HgIn2Te2 (P21/m); r2SCAN+rVV10; mean Bader basin volume (Hg) 32.2 Å³; mean Bader basin volume (In) 22.2 Å³; mean Bader basin volume (Te) 37.1 Å³
Ca2Ni2Al3 (C2/m, No. 12); r²SCAN; mean Bader basin volume (Ca) 14.7 Å³; mean Bader basin volume (Ni) 27.4 Å³; mean Bader basin volume (Al) 15.6 Å³